Simulation summary

Compound, Space group, Theory, Magnetic moment [μB/atom]
AmBr6CuFr2, Fm-3m, r2SCAN+rVV10, 0.60
Ba3SrPt2O9, P-3m1, r²SCAN, 0.13
Co2Y2Zr, Immm, r²SCAN, 0.00
Fe2MnTi, P4/mmm, r²SCAN, 1.67
Am2Cl8K, P-1, r2SCAN+rVV10, 1.00
Fr2KGdBr6, Fm-3m, r2SCAN+rVV10, 0.70
NiRh3, P4/mmm, r²SCAN, 0.00
Fe6CoGe, R-3m, r²SCAN, 2.21
Mn2Pt5Sn, Pbam, r²SCAN, 0.00
Cu2F8KSn, P-1, r2SCAN+U, 0.08
Br6KPuTl, P-31c, r2SCAN+U, 0.44
Ce2Cl6Li, P21/c, r2SCAN+U, 0.33